First-principles data

a shorted capacitor of polar (Pca21) Hf0.5Zr0.5O2 (001) between Ti-ended TiN(111) electrodes, 8 cation planes thick, ordered alloy, rock-salt TiN strained to fit the film, abrupt single-domain model, polarization counted from cubic fluorite, planes counted from the interface that the polarization points away from by r2SCAN+rVV10 (remark: not checked against measurements; the film became distorted at an interface) => mean cation Bader charge in cation plane 7 2.54 e, mean cation Bader charge in cation plane 8 1.96 e
polar o-phase (Pca21) Hf0.5Zr0.5O2 (001) layer between two grounded Co-terminated CoSi2 (001) contacts, 8 cation planes thick, ordered alloy, fluorite-type CoSi2 strained to fit the film, abrupt single-domain model, polarization counted from cubic fluorite, polarized from bottom to top, with one O vacancy in the outermost layer at the bottom interface, one per 53 Å², neutral cell, planes counted from the interface that the polarization points away from by r2SCAN+rVV10 (remark: not checked against measurements; the electrode is strained by up to 5.1%) => mean cation Bader charge in cation plane 7 2.67 e, mean cation Bader charge in cation plane 8 2.40 e
zero-bias MIM junction of FE Hf0.5Zr0.5O2(001) (Pca2_1) with W(110) on both sides, 8 cation planes thick, ordered alloy, bcc W strained to fit the film, abrupt single-domain model, polarization counted from cubic fluorite, planes counted from the interface that the polarization points away from by r2SCAN+rVV10 (remark: not checked against measurements) => mean cation Bader charge in cation plane 7 2.66 e, mean cation Bader charge in cation plane 8 2.29 e
zero-bias MIM junction of FE Hf0.5Zr0.5O2(001) (Pca2_1) with Mo(110) on both sides, 8 cation planes thick, ordered alloy, bcc Mo strained to fit the film, abrupt single-domain model, polarization counted from cubic fluorite, with 1/2 N added for each outermost cation at its top interface, polarized toward the top interface, planes counted from the interface that the polarization points away from by r2SCAN+rVV10 (remark: not checked against measurements) => mean cation Bader charge in cation plane 7 2.66 e, mean cation Bader charge in cation plane 8 2.46 e